{"compound": "ordered Si0.75Ge0.25S", "space_group": "C2, #5", "method": "rev-vdW-DF2", "remark": "doubtful: the cell and its end members may not have kept one structure", "E_mix (ref. SiS and GeS, both Imma) [meV/atom]": 3.070}
{"compound": "ordered Si0.5Ge0.5S", "space_group": "C2, #5", "method": "SevenNet-l3i5 (machine-learned potential)", "remark": "doubtful: it includes the strain energy of another functional's geometry", "E_mix (ref. SiS and GeS, both Imma) [meV/atom]": 13.21}
{"compound": "ordered Si0.25Ge0.75S", "space_group": "C2, #5", "method": "DFT-LDA", "remark": "doubtful: it includes the strain energy of another functional's geometry", "E_mix (ref. SiS and GeS, both Imma) [meV/atom]": 0.999}